Calculated properties

formula	symmetry	system	method	remark	formation enthalpy [eV/atom]	measured
La2ScBiO6	Fm-3m	-	PBEsol	-	-2.5	-
TiNb3Ru4	Cmmm	-	SCAN	doubtful: it includes the strain energy of another functional's geometry	-0.4	-
TaRu2Ag	Fm-3m	-	RPBE	-	0.1	-
TbFeAl2B3	P63mc	-	PBE	-	0.1	-
HfSTe	P63mc	-	r2SCAN	doubtful: it includes the strain energy of another functional's geometry	-1.2	-
ScIn2BN4	P3m1	-	LDA	-	-0.5	-
Pt3CuAl4	R3	-	TPSS	-	-0.8	-
Cd6S2Se3Te	P3m1	-	r2SCAN	-	-0.7	-
trigonal lithium niobate	-	started as Cc	SevenNet-l3i5 (machine-learned potential)	-	-2.5	formation enthalpy = -1365.2 kJ/mol, or -2.8299 eV/atom (hexagonal, 298 K)
Ta2Zr3CN4	I4/mmm	-	PBE	doubtful: it includes the strain energy of another functional's geometry	-1.2	-
In2GaAlSe6	P-6m2	-	PBEsol+D3	-	-0.5	-
Cs5Sr2As3	I4/mmm	-	PBE	-	-0.5	-
RhNiCuAl	P4mm	-	MACE-MPA-0 (machine-learned potential)	doubtful: it relaxed to a cell whose proportions differ from the given one's by over 8%	-0.2	-
CsInS2	I4/mcm	-	r2SCAN	-	-1.2	-
rock salt scandium nitride	Fm-3m	-	LDA	-	-2.3	formation enthalpy = -285 kJ/mol (298 K)
Pb3SiGe4	P3m1	-	r2SCAN+SOC	doubtful: it includes the strain energy of another functional's geometry	0.2	-
CdSn3O4	P4mm	-	LDA	doubtful: it includes the strain energy of another functional's geometry	-1.2	-
PdSnSb2	R3m	-	WC	doubtful: it includes the strain energy of another functional's geometry	0.0	-
Cd5ZnS5Se	P3m1	-	PBEsol	-	-0.6	-
FeTaSe4	Cmmm	-	PBE	not the ground state	-0.4	-
VWN	Cm	-	SCAN	doubtful: it includes the strain energy of another functional's geometry	-0.6	-
SiC11	P-6m2	-	rev-vdW-DF2	-	0.6	-
Pb2CGe	P-4m2	-	optB88-vdW	-	0.9	-
PtAg3Sn4	P2/m	-	PBEsol	-	-0.2	-
CaPbF4	P4/nmm	-	r2SCAN+D3(BJ)	-	-3.2	-
Y6GaC2Pb	P4/mmm	-	revPBE	doubtful: it includes the strain energy of another functional's geometry	-0.6	-
ZrBrCl	P4/nmm	-	PBE	-	-0.9	-
Al2O3	R3m	-	MACE-MPA-0 (machine-learned potential)	-	-3.1	Al2O3 (amorphous): formation enthalpy = -1632 kJ/mol (298 K)
Pb7Si3	R3m	-	r2SCAN	doubtful: it includes the strain energy of another functional's geometry	0.4	-
SnGeBi2Te5	Cm	-	optB88-vdW	doubtful: it includes the strain energy of another functional's geometry	-0.1	-
In2GaAl4As7	Imm2	-	PET-OMAD-S (machine-learned potential)	-	-0.3	-
Ge2AsScO5	P3m1	-	rev-vdW-DF2	-	-1.6	-